First-principles data

Cu4PdSb (F-43m, no. 216) by r2SCAN => unscreened plasma energy of the conduction electrons 5.89 eV, first (lowest) plasmon energy 15.16 eV, plasmonic figure of merit −ε′/ε″ at 633 nm 0.59, solar absorptance α_s (opaque) 32 %, visible light transmittance of a 10 nm film 24 %, avg. Im ε_inter for λ from 800 to 2500 nm 41
AuTeY2 (Cmcm, no. 63) by r²SCAN+rVV10 => unscreened plasma energy of the conduction electrons 2.79 eV, smallest principal Drude plasma energy ħω_p 1.34 eV, first (lowest) plasmon energy 14.18 eV, plasmonic figure of merit −ε′/ε″ at 633 nm 0.04, solar absorptance α_s (opaque) 53 %, visible light transmittance of a 10 nm film 50 %
B2MgRu5Zr2 (P4/mbm, no. 127) by r2SCAN => unscreened plasma energy of the conduction electrons 3.38 eV, smallest principal Drude plasma energy ħω_p 2.58 eV, first (lowest) plasmon energy 17.76 eV, solar absorptance α_s (opaque) 43 %, visible light transmittance of a 10 nm film 26 %, width of the hyperbolic frequency range 0.00 eV
As2CaV2 (I4/mmm, no. 139) by r2SCAN => unscreened plasma energy of the conduction electrons 3.05 eV, smallest principal Drude plasma energy ħω_p 1.49 eV, first (lowest) plasmon energy 17.32 eV, solar absorptance α_s (opaque) 55 %, visible light transmittance of a 10 nm film 35 %, width of the hyperbolic frequency range 0.00 eV
As4La2Pt3Rh (P-4m2, no. 115) by r2SCAN => unscreened plasma energy of the conduction electrons 3.50 eV, smallest principal Drude plasma energy ħω_p 2.78 eV, first (lowest) plasmon energy 13.63 eV, solar absorptance α_s (opaque) 48 %, visible light transmittance of a 10 nm film 28 %, width of the hyperbolic frequency range 0.00 eV
Co3Pt (Pmmm, no. 47) by r2SCAN => unscreened plasma energy of the conduction electrons 6.36 eV, smallest principal Drude plasma energy ħω_p 5.84 eV, plasmonic figure of merit −ε′/ε″ at 633 nm 0.43, solar absorptance α_s (opaque) 29 %, visible light transmittance of a 10 nm film 18 %, width of the hyperbolic frequency range 0.00 eV
AlGa2Mo12Si (Pmmm, no. 47) by r2SCAN => unscreened plasma energy of the conduction electrons 4.46 eV, smallest principal Drude plasma energy ħω_p 4.12 eV, first (lowest) plasmon energy 21.86 eV, solar absorptance α_s (opaque) 38 %, visible light transmittance of a 10 nm film 13 %, width of the hyperbolic frequency range 0.00 eV
Mg9Pt2Sr (I41/amd, no. 141) by r2SCAN => unscreened plasma energy of the conduction electrons 3.44 eV, smallest principal Drude plasma energy ħω_p 3.18 eV, first (lowest) plasmon energy 10.83 eV, plasmonic figure of merit −ε′/ε″ at 633 nm 1.1, solar absorptance α_s (opaque) 25 %, visible light transmittance of a 10 nm film 31 %
Pt5Sc4Zn (P4/mmm, no. 123) by r2SCAN => unscreened plasma energy of the conduction electrons 6.20 eV, smallest principal Drude plasma energy ħω_p 5.21 eV, first (lowest) plasmon energy 12.18 eV, plasmonic figure of merit −ε′/ε″ at 633 nm 0.71, solar absorptance α_s (opaque) 36 %, visible light transmittance of a 10 nm film 46 %
MgRuSi (P4/nmm, no. 129) by r2SCAN => unscreened plasma energy of the conduction electrons 3.37 eV, smallest principal Drude plasma energy ħω_p 2.03 eV, first (lowest) plasmon energy 19.63 eV, solar absorptance α_s (opaque) 49 %, visible light transmittance of a 10 nm film 28 %, width of the hyperbolic frequency range 0.05 eV
Sc4Ni2CuZn (R-3m) by r2SCAN => unscreened plasma energy of the conduction electrons 4.57 eV, first (lowest) plasmon energy 13.56 eV, solar absorptance α_s (opaque) 41 %, visible light transmittance of a 10 nm film 43 %, width of the hyperbolic frequency range 0.00 eV, avg. Im ε_inter for λ from 800 to 2500 nm 18
TaNbNiP (P21/m) by r2SCAN => unscreened plasma energy of the conduction electrons 3.47 eV, smallest principal Drude plasma energy ħω_p 2.77 eV, first (lowest) plasmon energy 20.63 eV, solar absorptance α_s (opaque) 46 %, visible light transmittance of a 10 nm film 21 %, width of the hyperbolic frequency range 0.00 eV
BiIn3Sn (C2/m, no. 12) by r²SCAN+rVV10 => unscreened plasma energy of the conduction electrons 6.12 eV, smallest principal Drude plasma energy ħω_p 5.56 eV, first (lowest) plasmon energy 11.79 eV, plasmonic figure of merit −ε′/ε″ at 633 nm 1.6, solar absorptance α_s (opaque) 15 %, visible light transmittance of a 10 nm film 15 %
ZrRhIn2 (I4/mmm) by r2SCAN => unscreened plasma energy of the conduction electrons 3.45 eV, first (lowest) plasmon energy 13.04 eV, plasmonic figure of merit −ε′/ε″ at 633 nm 0.07, solar absorptance α_s (opaque) 40 %, visible light transmittance of a 10 nm film 18 %, width of the hyperbolic frequency range 0.00 eV
Al8Cu4Ho (I4/mmm, no. 139) by r2SCAN => unscreened plasma energy of the conduction electrons 4.49 eV, smallest principal Drude plasma energy ħω_p 4.42 eV, first (lowest) plasmon energy 16.37 eV, plasmonic figure of merit −ε′/ε″ at 633 nm 0.10, solar absorptance α_s (opaque) 32 %, visible light transmittance of a 10 nm film 12 %
B6Nb2Ta2Ti (Cmmm, no. 65) by r2SCAN => unscreened plasma energy of the conduction electrons 4.27 eV, smallest principal Drude plasma energy ħω_p 4.05 eV, first (lowest) plasmon energy 22.85 eV, solar absorptance α_s (opaque) 43 %, visible light transmittance of a 10 nm film 26 %, width of the hyperbolic frequency range 0.00 eV
Au10CaLa (Pmmm, no. 47) by r2SCAN => unscreened plasma energy of the conduction electrons 5.12 eV, smallest principal Drude plasma energy ħω_p 3.77 eV, first (lowest) plasmon energy 22.14 eV, plasmonic figure of merit −ε′/ε″ at 633 nm 0.77, solar absorptance α_s (opaque) 34 %, visible light transmittance of a 10 nm film 42 %
RuYZn (Pnma, no. 62) by r2SCAN => unscreened plasma energy of the conduction electrons 3.07 eV, smallest principal Drude plasma energy ħω_p 2.16 eV, first (lowest) plasmon energy 12.47 eV, plasmonic figure of merit −ε′/ε″ at 633 nm 0.15, solar absorptance α_s (opaque) 37 %, visible light transmittance of a 10 nm film 17 %
Pd3Bi2P (Cmcm) by r2SCAN => unscreened plasma energy of the conduction electrons 4.04 eV, smallest principal Drude plasma energy ħω_p 3.74 eV, first (lowest) plasmon energy 12.27 eV, plasmonic figure of merit −ε′/ε″ at 633 nm 0.17, solar absorptance α_s (opaque) 35 %, visible light transmittance of a 10 nm film 19 %
Ag2Mg10Sr (Fmmm, no. 69) by r2SCAN => unscreened plasma energy of the conduction electrons 5.17 eV, smallest principal Drude plasma energy ħω_p 4.93 eV, first (lowest) plasmon energy 10.02 eV, plasmonic figure of merit −ε′/ε″ at 633 nm 1.4, solar absorptance α_s (opaque) 19 %, visible light transmittance of a 10 nm film 27 %
AlCuNiPt (F-43m, no. 216) by r2SCAN => unscreened plasma energy of the conduction electrons 6.39 eV, first (lowest) plasmon energy 18.27 eV, plasmonic figure of merit −ε′/ε″ at 633 nm 0.26, solar absorptance α_s (opaque) 36 %, visible light transmittance of a 10 nm film 29 %, avg. Im ε_inter for λ from 800 to 2500 nm 21
AgGa3La (I4mm, no. 107) by r2SCAN => unscreened plasma energy of the conduction electrons 4.32 eV, smallest principal Drude plasma energy ħω_p 3.55 eV, first (lowest) plasmon energy 13.08 eV, plasmonic figure of merit −ε′/ε″ at 633 nm 0.27, solar absorptance α_s (opaque) 38 %, visible light transmittance of a 10 nm film 21 %
AlGe3La2 (Imm2, no. 44) by r2SCAN => unscreened plasma energy of the conduction electrons 3.63 eV, smallest principal Drude plasma energy ħω_p 3.07 eV, first (lowest) plasmon energy 13.92 eV, plasmonic figure of merit −ε′/ε″ at 633 nm 0.09, solar absorptance α_s (opaque) 44 %, visible light transmittance of a 10 nm film 32 %
Ta7W (R-3m) by r2SCAN => unscreened plasma energy of the conduction electrons 7.65 eV, first (lowest) plasmon energy 22.54 eV, plasmonic figure of merit −ε′/ε″ at 633 nm 0.16, solar absorptance α_s (opaque) 34 %, visible light transmittance of a 10 nm film 36 %, width of the hyperbolic frequency range 0.00 eV
BiCSiY4 (Cmcm, no. 63) by r2SCAN => unscreened plasma energy of the conduction electrons 2.43 eV, smallest principal Drude plasma energy ħω_p 2.37 eV, first (lowest) plasmon energy 14.18 eV, solar absorptance α_s (opaque) 58 %, visible light transmittance of a 10 nm film 33 %, width of the hyperbolic frequency range 0.00 eV
GaHfRuSc (P4mm, no. 99) by r2SCAN => unscreened plasma energy of the conduction electrons 3.10 eV, smallest principal Drude plasma energy ħω_p 2.41 eV, first (lowest) plasmon energy 14.38 eV, solar absorptance α_s (opaque) 45 %, visible light transmittance of a 10 nm film 18 %, width of the hyperbolic frequency range 0.00 eV
YCu2Sb2O4Se2 (I4/mmm) by r²SCAN+rVV10 => unscreened plasma energy of the conduction electrons 2.03 eV, smallest principal Drude plasma energy ħω_p 0.57 eV, first (lowest) plasmon energy 1.20 eV, above-plasmon transparency window width 0.58 eV, solar absorptance α_s (opaque) 68 %, visible light transmittance of a 10 nm film 57 %
IrRh5Zr6 (Immm, no. 71) by r2SCAN => unscreened plasma energy of the conduction electrons 4.58 eV, smallest principal Drude plasma energy ħω_p 4.00 eV, first (lowest) plasmon energy 11.53 eV, plasmonic figure of merit −ε′/ε″ at 633 nm 0.29, solar absorptance α_s (opaque) 39 %, visible light transmittance of a 10 nm film 41 %
NiPt2Zr (I4/mmm, no. 139) by r2SCAN => unscreened plasma energy of the conduction electrons 4.12 eV, first (lowest) plasmon energy 13.45 eV, solar absorptance α_s (opaque) 45 %, visible light transmittance of a 10 nm film 19 %, width of the hyperbolic frequency range 0.00 eV, avg. Im ε_inter for λ from 800 to 2500 nm 30
Au6SrZn (P4/mmm, no. 123) by r2SCAN => unscreened plasma energy of the conduction electrons 5.28 eV, smallest principal Drude plasma energy ħω_p 5.16 eV, plasmonic figure of merit −ε′/ε″ at 633 nm 1.2, solar absorptance α_s (opaque) 30 %, visible light transmittance of a 10 nm film 41 %, width of the hyperbolic frequency range 0.00 eV
Sr3Fe2ScO9 (P-3m1) by r²SCAN+U => unscreened plasma energy of the conduction electrons 2.23 eV, solar absorptance α_s (opaque) 73 %, visible light transmittance of a 10 nm film 68 %, width of the hyperbolic frequency range 0.00 eV, avg. Im ε_inter for λ from 800 to 2500 nm 5.2
Cu2Ti2Zn (I4/mmm, no. 139) by r2SCAN => unscreened plasma energy of the conduction electrons 4.71 eV, smallest principal Drude plasma energy ħω_p 4.30 eV, first (lowest) plasmon energy 14.17 eV, plasmonic figure of merit −ε′/ε″ at 633 nm 0.26, solar absorptance α_s (opaque) 38 %, visible light transmittance of a 10 nm film 18 %